When the CSF on the (111) plane of Cu<sub>3</sub>Pd in Pm-3m, cubic (R = 1/6[11-2]) is calculated with r²SCAN (remark: rough), the expansion normal to the fault plane is 0.02 Å.
We ran transition-state theory on RPBE//r2SCAN+rVV10 on the etch step *TiBr + *Br → TiBr2(g) (the Ti is an adatom, and takes Br from the terrace) on Br-covered Ti(0001) (3.4 Br atoms per nm² on the terrace) (cell area 1.19 nm²) (remark: not checked against measurements; a higher saddle may lie on the way; its electronic state is in doubt; r2SCAN+rVV10's magnetism here may be an artefact; the products lie above the transition state) and found that its lg(k/s⁻¹) for passage over the barrier at 25 °C is 11.4, its lg(k/s⁻¹) for passage over the barrier at 250 °C is 11.9 and its lg(k/s⁻¹) for passage over the barrier at 600 °C is 12.2.
We ran r²SCAN on an O atom (bonded to 1 In and 2 Ga; 3.94 Å from the defect) at interstitial H (charge -1; as a hydroxyl; nearest metals Ga at 2.4 Å, In at 2.5 Å, In at 2.8 Å, In at 3.2 Å and Zn at 3.3 Å) in non-crystalline InGaZnO<sub>4</sub> formed by cooling at 3 kelvin per picosecond (remark: such values missed their lab check; a learned potential made the glass; it may ionize in a larger cell; metals trap two of the electrons, and in HSE06 such forms are almost never as stable as charge +1; includes a lasting rearrangement of the glass) and found that its C_Q (e²qQ/h) of ¹⁷O is 2.04 MHz and its quadrupolar asymmetry is 0.09.
We ran CCSD(T)//ωB97X-D3(BJ) on the gas-phase ion-pair formation e⁻ + Me-amd → CH3NCNCH3⁺ + CH3⁻ + e⁻ (parent molecule: the neutral radical of the N,N'-dimethylacetamidinato ligand) (remark: not checked against measurements) and found that its thermochemical onset at 0 K is 9.83 eV.
We ran RPBE//r2SCAN+rVV10 on the reaction Br* + H* → HBr(g) (recombinative desorption) at neighbouring atoms of two dimers in one row (Si-Br and Ge-H) on otherwise H-covered Si(001) with a (2×1) reconstruction (surface supercell of 2.36 nm²) (remark: r2SCAN+rVV10 missed its lab check on barriers; no saddle was found) and found that its E<sub>a</sub> is 2.44 eV.
When an In atom (with a share of the trapped electrons; neighbours O at 2.18, 2.19, 2.20 and 2.30 Å; nearest metal In at 3.03 Å; 1.41 Å from the defect) at an O vacancy holding one H (charge -1; as H on metal; the missing O was bonded to 1 In, 1 Ga and 2 Zn; nearest metals In at 1.4 Å, In at 2.1 Å, In at 2.1 Å, Zn at 3.0 Å and Ga at 3.4 Å) in a-InGaZnO (In:Ga:Zn = 4:2:3) is calculated with r²SCAN (remark: not checked against measurements; a learned potential made the glass; metals trap two of the electrons, and in HSE06 such forms are almost never as stable as charge +1; without the cell's charged background, about 0.2 eV higher per unit of positive charge; with the core hole its sign may differ), the initial-state chemical shift of the In 1s binding energy from its mean in the defect-free film is 0.22 eV and the initial-state ΔBE(In 1s) vs. the same atom without the defect is 0.41 eV.
We ran r2SCAN+rVV10 on initially bare TiN(100), after adsorbing 22.4 O per nm² (0.71 nm² cell) (remark: a rebuilt layer, which a real surface needn't reach; from a provisional projection; the slab may be too thin) and found that its ⟨ICOHP⟩ of intact Ti–N back bonds, before modification, surface Ti sites taking up 1 added O is -3.11 eV and its mean ICOHP per intact Ti–N back bond in the modified surface, surface Ti carrying 1 added O is -3.14 eV.
We ran r2SCAN + harmonic transition-state theory on normal O site near the interface of an amorphous HfO<sub>2</sub> film on amorphous InGaZn<sub>4</sub>O<sub>7</sub> (3.7 Å into the amorphous HfO2 from interface 1, total charge +1, reaction: O-H → H on another O, sought towards the channel's middle) (remark: one path at one site in one model; only H's modes are counted; no tunnelling; not checked against measurements) and found that its forward kinetic isotope effect, k<sub>H</sub>/k<sub>D</sub>, at 125 °C is 3.7, its forward kinetic isotope effect, k<sub>H</sub>/k<sub>D</sub>, at 400 °C is 2.4, its KIE (k<sub>H</sub>/k<sub>D</sub>) of the reverse reaction at 125 °C is 3.6 and its KIE (k<sub>H</sub>/k<sub>D</sub>) of the reverse reaction at 400 °C is 2.4.
We ran r2SCAN ΔSCF on r2SCAN+rVV10 geometries on a C atom (in C10H8Co; bonded to 2 C and Co, and to 2 Co of the surface; one of 2 alike) of reacted CoCp2 (split into C10H8Co (on Co) and 2 × H (on Co)) on bare Co(0001) slab (adsorbate coverage of 1.19 per nm²) (remark: not checked against measurements; other products may be lower) and found that its C 1s CLS relative to C coordinated to 4 H in an isolated CH<sub>4</sub> molecule, with the pre-adsorption surface work function added is -1.70 eV, its carbon 1s chemical shift (initial-state part, relative to carbon bonded to 4 H in CH<sub>4</sub> vapour, after adding the work function of the surface without adsorbates) is 2.77 eV and its screening contribution ΔE<sub>scr</sub> to the C 1s XPS shift from C with 4 H nearest neighbours in CH<sub>4</sub> vapour, after adding the surface's pre-adsorption work function is -4.47 eV.
When a missing Zn atom complexed with Al replacing Zn in wurtzite ZnO in P6<sub>3</sub>mc, hexagonal (charge +1, spin 1, about Cs symmetry, nucleus: Al with 4 O at 1.73 to 1.81 Å, part of the defect, 4.8 Å from the atom with the most spin) is calculated with HSE06, the ²⁷Al nuclear quadrupole coupling constant (NQCC) is -5.71 MHz, the η<sub>EFG</sub> is 0.46 and the local spin population from Voronoi analysis is 0.000 electrons.
We ran harmonic transition-state theory on r2SCAN+rVV10//rev-vdW-DF2 on loss of one H atom from adsorbed CH<sub>3</sub>CHCHC to the surface, forming CH<sub>2</sub>CHCHC* and H*, on Si-terminated WSi<sub>2</sub>(112) in the tetragonal phase (remark: the same calculation in rev-vdW-DF2 missed its lab check on barriers) and found that its log10 k<sub>f</sub>(200 °C) in s⁻¹ is 0.5, its log10 k<sub>f</sub>(300 °C) in s⁻¹ is 2.7 and its log10 k<sub>f</sub>(400 °C) in s⁻¹ is 4.2.
When a Ta atom (bonded to 6 N at 2.13 to 2.47 Å; 2.1 Å into the electrode from the electrode's outer plane) in a stack of TaN(001)/m-HfO<sub>2</sub>(001)/TaN(001) MIM structure is calculated with LAK ΔSCF on r2SCAN geometries (remark: atoms' shifts narrowly missed their lab check; one small model of the interface; the stack has a lower, rebuilt form), the ΔBE (Ta 4f, Fermi-referenced solid minus vacuum-referenced TaF<sub>5</sub> gas) is -12.07 eV and the XPS binding-energy shift of Ta 4f referenced to the average line in the electrode's interior is -0.21 eV.